According to HSE06 hybrid DFT, a film with its surfaces parallel to the (110) planes of CaMgY2 (thickness t ≈ 8 Å (ordered-cell indices)) has a work function φ of 3.1 eV.
At the HSE06 hybrid DFT level, Ba2HfO14Sn4Zr [C2, #5] shows a volume per atom of 16 Å³/atom.
According to r2SCAN meta-GGA, Ti5MoSe8 [P-1] (close pair) has a shortest Mo···Mo pair distance d_min of 2.821 angstrom.
At the optB88-vdW level, Al6CuNiTi4 [P-3m1, #164] shows an electronic DOS in a window of about ±0.4 eV centered on the Fermi energy of 0.838 states/eV per atom, a spin polarization near EF of -10.03 % and a maximum atom-resolved spin moment of 0.460 Bohr magnetons.
At the DFT (PBEsol) level, CuHfLiS4Zn [P222, #16] shows a volume per atom of 20 Å³/atom.
According to PBEsol+DMFT, a neutral iron vacancy (14-fold site) in B5Fe12Si [Immm, #71] (simulation box of 36 atoms) (remark: doubtful: the cells may differ in a second way, such as a distortion that only some of them made, so their differences needn't come from the stated change) has a largest screened d-shell local moment in the paramagnetic phase of 1.692 Bohr magnetons and a maximum instantaneous local moment of a d shell of 2.319 Bohr magnetons.
According to r2SCAN+D3(BJ)-ATM, Nb3S4 [P63/m, #176] has an electronic DOS in a window of about ±0.4 eV centered on the Fermi energy of 0.406 states/eV per atom.
According to optB88-vdW, AlCoCuNi [Pmmm, #47] has an electronic DOS in a window of about ±0.4 eV centered on the Fermi energy of 0.853 states/eV per atom, a spin polarization near EF of -34.86 % and a maximum atom-resolved spin moment of 0.696 Bohr magnetons.
At the HSE06 hybrid DFT level, a neutral potassium vacancy in Fe2KLaO6 [P4/mmm, #123] (simulation box of 40 atoms) shows an electronic DOS in a window of about ±0.4 eV centered on the Fermi energy of 0.083 states/eV per atom, a spin polarization near EF of 96.90 %, a net μ_spin per cell of 31 Bohr magnetons and a maximum atom-resolved spin moment of 3.545 Bohr magnetons.
According to r2SCAN+rVV10, lead on the thallium site in O6SbSr2Tl [R-3, #148] (1 of 4 replaced) has a ΔE_sub of -0.2 eV.
According to HSE06 hybrid DFT, a (10-11)-oriented surface of Co6Nb5Ta2 [R-3m, #166] (thickness t = 8.4 Å) has an electronic DOS in a window of about ±0.2 eV centered on the Fermi energy of 0.823 states/eV per atom.
According to PBEsol+DMFT, MoTa3 [P21/m, #11] has a largest screened d-shell local moment in the paramagnetic phase of 0.069 Bohr magnetons, a maximum instantaneous local moment of a d shell of 1.713 Bohr magnetons and a m*/m_band of 1.018.
At the HSE06 hybrid DFT level, Mg substituting for Ca in CaRu2P2 [I4/mmm] (1 in 5) shows an electronic DOS in a window of about ±0.4 eV centered on the Fermi energy of 0.229 states/eV per atom.
According to DFT (PBEsol), a (110)-oriented surface of Cd4S3Se [Pmn21, #31] (thickness t = 10.9 Å) has an electron affinity χ of 4.4 eV.
At the HSE06 hybrid DFT level, strontium on the barium site in BaO4Sn3 [P-62c, #190] (16.7% Sr-doped) shows an a of 7.677 angstrom, a c-axis length of 6.061 angstrom, an average distance from the dopant site to its 8 nearest neighbors of 2.813 angstrom and a change in cell volume per atom of -1.042 %.
At the HSE06 hybrid DFT level, a (100) film of K2MgGeSe4 (about 12 Å thick (on the ordered crystal's own axes), with Te for the outermost Se) shows a computed lowest direct band-gap energy E_dir of 2.572 eV.